## Pt₃PdTa (C2/c)
DFT (r2SCAN) results
worst-axis ρ0λ: 19.5 ×10⁻¹⁶ Ω m²

## Sc₄C₇ (P2₁/c)
DFT (r2SCAN) results
worst-axis ρ0λ: 695 ×10⁻¹⁶ Ω m²

## GaZnMo₄C₂ (P-6m2)
DFT (r2SCAN) results
worst-axis ρ0λ: 36.2 ×10⁻¹⁶ Ω m²

## TiMoBi (Cmcm)
r2SCAN+rVV10 results
worst-axis ρ0λ: 186 ×10⁻¹⁶ Ω m²
transport spin polarization: -18 %

## Zn₂Ag₅Ca₄ (P2/m)
DFT (r2SCAN) results
worst-axis ρ0λ: 18.7 ×10⁻¹⁶ Ω m²

## Sn₃Pd₂Ba (C2/m)
DFT (r2SCAN) results
worst-axis ρ0λ: 35.8 ×10⁻¹⁶ Ω m²

## SrAu2Sn2 (I4/mmm)
DFT (r2SCAN) results
worst-axis ρ0λ: 21.4 ×10⁻¹⁶ Ω m²

## Ga₇IrSr₂ (P-4m2)
DFT (r2SCAN) results
worst-axis ρ0λ: 25.4 ×10⁻¹⁶ Ω m²

## TiMgB₄ (P6/mmm)
DFT (r2SCAN) results
worst-axis ρ0λ: 20.9 ×10⁻¹⁶ Ω m²

## Ti3GaC (P4/mbm)
DFT (r2SCAN) results
worst-axis ρ0λ: 19.9 ×10⁻¹⁶ Ω m²

## ZnTi₂ScN (P4/mmm)
DFT (r2SCAN) results
worst-axis ρ0λ: 31.6 ×10⁻¹⁶ Ω m²

## Ru₂TaSc (Pmma)
DFT (r2SCAN) results
worst-axis ρ0λ: 28.4 ×10⁻¹⁶ Ω m²

## SnY₆Sb₂ (P-62m)
r2SCAN+rVV10 results
worst-axis ρ0λ: 58.0 ×10⁻¹⁶ Ω m²
transport spin polarization: 30 %

## V₄C₂P (Cmcm)
DFT (r2SCAN) results
worst-axis ρ0λ: 18.8 ×10⁻¹⁶ Ω m²

## Ru₂VHf₃ (P4/mmm)
DFT (r2SCAN) results
worst-axis ρ0λ: 38.8 ×10⁻¹⁶ Ω m²

## Pt₄Ca₂Si₃Sb (P-4m2)
DFT (r2SCAN) results
worst-axis ρ0λ: 95.6 ×10⁻¹⁶ Ω m²

## SnTi (Pnma)
DFT (r2SCAN) results
worst-axis ρ0λ: 56.2 ×10⁻¹⁶ Ω m²

## InBa₃N (C2/m)
r2SCAN+rVV10 results
worst-axis ρ0λ: 228 ×10⁻¹⁶ Ω m²

## Rh₄Ni₂Sc₂C (I4/mmm)
DFT (r2SCAN) results
worst-axis ρ0λ: 16.9 ×10⁻¹⁶ Ω m²
transport spin polarization: -20 %

## Al₅Mg (P-6m2)
DFT (r2SCAN) results
worst-axis ρ0λ: 8.35 ×10⁻¹⁶ Ω m²

## W₄Fe₃N₈ (C2/m)
DFT (r2SCAN) results
worst-axis ρ0λ: 112 ×10⁻¹⁶ Ω m²
transport spin polarization: -48 %

## SrPd2In2 (C2/m)
DFT (r2SCAN) results
worst-axis ρ0λ: 24.4 ×10⁻¹⁶ Ω m²

## Ga₃Ag₃Sr (R-3m)
DFT (r2SCAN) results
worst-axis ρ0λ: 25.7 ×10⁻¹⁶ Ω m²

## Cu₂CeCs₃Br₉ (P-3m1)
r2SCAN+rVV10 results
worst-axis ρ0λ: 185 ×10⁻¹⁶ Ω m²
transport spin polarization: -100 %